{"formula": "tetragonal bismuth sesquioxide (Bi₂O₃)", "sg": "P4₂/nmc, No. 137", "expt.": "Bi2O3 (P21/c): formation enthalpy -1.189 eV/atom (291 K); Bi2O3 (monoclinic, P21/c): cohesive energy 3.573 eV per atom (0 K); Bi2O3 (α (bismite), P21/c): density 9.371 g/cm³ (X-ray)", "xc": "r2SCAN meta-GGA", "energy above hull [meV/atom]": 13, "cohesive energy [eV/atom]": 3.89, "density [g/cm³]": 9.07, "formation energy with spin-orbit coupling [eV/atom]": -1.099}
{"formula": "tetragonal PtNi₃", "sg": "I4/mmm, No. 139", "xc": "r2SCAN meta-GGA", "unscreened plasma energy of free electrons [eV]": 5.97, "least unscreened plasma energy over polarisations [eV]": 5.74, "plasmonic quality −ε1/ε2 at 633 nm": 0.60, "sunlight absorbed by an opaque piece [%]": 27, "daylight through a 10 nm film [%]": 17, "width of hyperbolic range [eV]": 0.00}
{"formula": "rhombohedral Y₂CO", "sg": "R3̄m, No. 166", "xc": "r2SCAN meta-GGA", "volume [Å³/atom]": 15.3}
{"formula": "tetragonal AuRbH₂", "sg": "I4/mcm, No. 140", "xc": "r2SCAN meta-GGA", "mean Bader charge (Rb) [e]": 0.83, "mean Bader charge (Au) [e]": -0.23, "mean Bader charge (H) [e]": -0.30}
{"formula": "orthorhombic Pd₃Se", "sg": "Immm, No. 71", "xc": "r2SCAN meta-GGA", "volume [Å³/atom]": 15.8}
{"formula": "trigonal Pa₂AcO₆", "sg": "P3̄m1, No. 164", "xc": "r2SCAN meta-GGA", "states at Fermi level with spin-orbit coupling [per eV per atom]": 0.49}
{"formula": "orthorhombic AgMgY", "sg": "Pnma, No. 62", "xc": "r2SCAN meta-GGA", "interband ε2 (3 eV)": 6.2, "interband ε2 (5 eV)": 5.1}
{"formula": "triclinic Fe₂Ti₃VP₆O₂₄", "sg": "P1, No. 1", "xc": "r2SCAN+U", "energy above hull [meV/atom]": 6, "density [g/cm³]": 3.29}
{"formula": "tetragonal In₄BiTe₃", "sg": "I4/mmm, No. 139", "xc": "r2SCAN+rVV10", "mean Bader charge (Bi) [e]": -0.36, "mean Bader charge (In) [e]": 0.61, "mean Bader charge (Te) [e]": -0.69}
{"formula": "triclinic Ag₃RbBr₆", "sg": "P1, No. 1", "xc": "r2SCAN+rVV10", "electrons per atom (filled shells, Rb 4p)": 6.0, "band centre from the Fermi level (filled shells, Rb 4p) [eV]": -9.77, "electrons per atom (filled shells, Ag 4d)": 9.7, "band centre from the Fermi level (filled shells, Ag 4d) [eV]": -3.19, "electrons per atom (filled shells, Br 4p)": 5.5, "band centre from the Fermi level (filled shells, Br 4p) [eV]": -2.21}
{"formula": "tetragonal Ag₄PdSc₅", "sg": "P4/mmm, No. 123", "xc": "r2SCAN meta-GGA", "nearest neighbours (Sc–Pd) [Å]": 2.87, "nearest neighbours (Sc–Ag) [Å]": 2.94}
{"formula": "Ni3Sn4", "sg": "R-3m", "xc": "r2SCAN meta-GGA", "states at the Fermi level [per eV per atom]": 0.35}